Simulation summary

Compound & Symmetry & System & Theory & Remark & E$_{vac}$ − E$_F$ [eV] \\
\hline
arsenopyrite-type FeAsSe & - & (110) surface, 11.8 Å slab & r2SCAN & doubtful & 4.9 \\
MnFe3Co & - & (010) film, about 8 Å thick (on the ordered crystal's own axes), with Ni for the outermost Mn & PBEsol & - & 4.9 \\
NiPtFe$_4$ & - & (110) surface slab, thickness ≈ 8 Å, indices referred to the ordered cell, Co substituted for the outermost Fe & HSE06 & - & 4.4 \\
orthorhombic Rh$_2$B & Pnma, orthorhombic & (010) surface, 7.5 Å slab & WC & - & 5.0 \\
tetragonal Zr$_3$Hf$_2$C$_2$N$_3$ & I4/mmm, tetragonal & (110) surface, 9.2 Å slab & HSE12s & - & 2.4 \\
monoclinic Al$_2$Zn$_4$Sc$_3$ & C2/m, monoclinic & (001) surface, 7.3 Å slab & HSE06 & - & 3.9 \\
tetragonal Fe$_2$VSc & P4/mmm, tetragonal & (110) surface, 10.3 Å slab & WC & - & 3.5 \\
hexagonal PtCaP & P$\bar{6}$m2, hexagonal & (11$\bar{2}$0) surface, 22.1 Å slab & vdW-DF & - & 3.6 \\
hexagonal Ti$_2$NSb & P6$_3$/mmc, hexagonal & (11$\bar{2}$0) surface, 8.0 Å slab & r2SCAN+SOC & - & 3.9 \\
RuRhPtAl3 & Amm2 & (010) surface, 4.2 Å film & PBEsol & - & 4.9 \\
tetragonal In$_2$Zr$_4$N & I4$_1$/amd, tetragonal & (110) surface, 7.8 Å slab & r2SCAN+D3(BJ)-ATM+SOC & - & 3.5 \\
cubic CuNi$_4$Se$_8$ & F$\bar{4}$3m, cubic & (001) surface, 4.9 Å slab & HSE06 & - & 5.7 \\
SnPd$_2$Ca & - & (001) surface slab, film thickness ~11 Å, plane indexed on the ordered lattice & PBEsol & - & 3.0 \\
tetragonal Pt$_3$Mg$_5$ & I4/mcm, tetragonal & (101) surface, 7.0 Å slab & PBEsol & - & 3.7 \\
tetragonal MoHfSi$_4$ & P4/mmm, tetragonal & (110) surface, 9.1 Å slab & r2SCAN & - & 4.2 \\
tetragonal PdFe$_4$Hf$_5$ & P4/mmm, tetragonal & (101) surface, 9.1 Å slab & HSE06 & doubtful & 3.9 \\